Computed values

(010)-oriented W2Mo surface (space group Fmmm), film thickness 4.5 Å by DFT-PBE -> work function 4.51 eV
(001)-oriented rock-salt LaTe surface, film thickness 19.5 Å by DFT-PBE -> work function 2.89 eV
(010)-oriented ZrMoIr2Si2 surface (space group Pmc21), film thickness 14.5 Å by DFT (LDA) -> work function 4.09 eV
(010)-oriented PtPdSi2 surface (space group Pmc21), film thickness 6.0 Å by DFT (r2SCAN) -> work function 4.90 eV
MoCo2B4 (space group Immm), (100) surface, 7.6 Å film by revPBE -> work function 5.06 eV
ordered PtGe0.5Si0.5, (100)-oriented slab, ~7 Å thick, indexed on the ordered crystal's axes by DFT-PBEsol -> work function 4.87 eV
(11-20)-oriented AgCuZn3 surface (space group P3m1), film thickness 6.4 Å by DFT (LDA) -> work function 4.31 eV
manganosite (MnO), (001) surface plane, film thickness 13.0 Å by vdW-DF-C09 (remark: not the ground state) -> work function 3.01 eV